Simulation summary

BPO4 in P2_1, #4, P = 15 GPa by PBEsol -> density 3.232 g/cm³, mean distance to the nearest neighbour 1.452 Å, shortest distance from B to another atom 1.431 Å; vs experiment: BPO4 (tetragonal, I-4): density = 2.807 g/cm³ (X-ray density, hydrothermally grown)
PtAl4 in C2/m, at 10 GPa by PBEsol -> density of states within about 0.2 eV of the Fermi level 0.300 states/eV per atom
SrAl2Si2 in P-3m1, at 3 GPa by TPSS -> volume 22 Å³/atom
ordered Ge0.75Si0.25O2 in P2, #3, +4.5% [100] uniaxial strain by PBE -> energy relative to the unstrained cell 16.47 meV/atom, uniaxial stress, positive in tension 13.27 GPa